Calculated properties

vdW-DF-C09 predicts that a neutral O<sub>i</sub> center in Ba<sub>3</sub>Ti<sub>2</sub>MnO<sub>9</sub> (P-3m1) (45-atom cell, from the pure elements) (remark: doubtful: it includes the strain energy of another functional's geometry) has a formation enthalpy of 1.59 eV.

r2SCAN predicts that La<sub>2</sub>Rh<sub>3</sub>Zn (R-3m) has a DOS within ~0.4 eV of E<sub>F</sub> of 0.443 states/eV per atom.